Q: What does WC give for MgCu2SnTe4 (space group I-42m)?
A: The lowest zone-center optical phonon frequency (negative if imaginary) is 45.82 cm^-1.